First-principles data

According to MEAM (force field), gamma′-AlPt3 (uniaxial ε_[111] = -2.25%, ε⊥ = 0) (remark: without LO-TO splitting) has an ω_max(Γ) of 395 1/cm.

According to DFT (LDA), Pt3Mo (I4/mmm) has a V/N of 14.7 Å³/atom.

According to DFT (PBEsol), Zr2NbSb (Ama2) has an incompressibility of 132 GPa.

According to mTASK, Bi2Sr3Se4Te2 (R-3m) has a harmonic average of the effective mass of holes over crystal directions of 0.673 mₑ.

According to TASK, MgCd3S3Te (R3m) has a me* of 0.24 mₑ.

According to hybrid DFT (HSE06), chalcopyrite SnMgAs2 has a computed lowest direct bandgap of 1.273 eV.

At the DFT (r2SCAN) level, Sn2SrCa2O7 (I4/mmm) (remark: doubtful: two programs disagree under PBEsol) shows a lattice constant c of 19.97 Å.

At the hybrid DFT (HSE06) level, CrAl3 (I4/mmm) (remark: not the ground state; doubtful) shows a V/N of 15.2 Å³/atom.